crystal & symmetry & case & theory & result \\
\hline
Co1 Pd3 Pt4 Si8 & Pm & +3.6% strain along [100], no Poisson relaxation & DFT (LDA) & density of states within about 0.4 eV of the Fermi energy 0.271 states/eV per atom \\
Hf8C5 & R-3m & +2% biaxial strain in the (0001) plane, other dimensions held & DFT-r2SCAN & density of states within about 0.4 eV of the Fermi energy 0.382 states/eV per atom; strain-induced change in total energy 17.13 meV/atom; avg. in-plane stress (+ = tension) 8.703 GPa \\
Ca3 Fe1 N3 & P63/m & - & AM05 & density of states within about 0.4 eV of the Fermi energy 0.329 states/eV per atom; maximum spin magnetic moment on a single atom 1.726 Bohr magnetons \\
HfTiNbN3 & P-3m1 & - & DFT (LDA) & density of states within about 0.4 eV of the Fermi energy 0.398 states/eV per atom \\
In1 Na3 O2 & Pmmm & - & PBEsol+U & density of states within about 0.4 eV of the Fermi energy 0.233 states/eV per atom \\
C1 Ge3 Si3 & Cm & +2% uniaxial strain parallel to [001] & DFT-PBEsol & density of states within about 0.4 eV of the Fermi energy 0.085 states/eV per atom \\
Se1 Te7 V3 W1 & Pm & ε_biax = +0.5% in the (001) plane & rev-vdW-DF2 & density of states within about 0.4 eV of the Fermi energy 0.662 states/eV per atom; strain-induced change in total energy 0.431 meV/atom; avg. in-plane stress (+ = tension) 0.601 GPa \\
Hf1 N4 Nb1 Ta2 & P3m1 & P3m1 configuration, 10% heteroatomic pairs & DFT-r2SCAN & density of states within about 0.4 eV of the Fermi energy 0.219 states/eV per atom \\
Ag2 Mg1 & P63/mmc & - & optB88-vdW & density of states within about 0.4 eV of the Fermi energy 0.370 states/eV per atom; relative total energy (C2/m phase taken as zero) 55.24 meV/atom \\
Sn3PtTe8 & C2/m & - & DFT (LDA) & density of states within about 0.4 eV of the Fermi energy 0.481 states/eV per atom \\
N3 Nb2 Ta1 & C2/m & - & DFT-PBEsol & density of states within about 0.4 eV of the Fermi energy 0.193 states/eV per atom \\
Cd1 Co1 Mg1 O3 & P3m1 & - & DFT-PBEsol & density of states within about 0.4 eV of the Fermi energy 0.385 states/eV per atom; spin polarisation in the vicinity of the Fermi level -82.14 %; maximum spin magnetic moment on a single atom 2.570 Bohr magnetons \\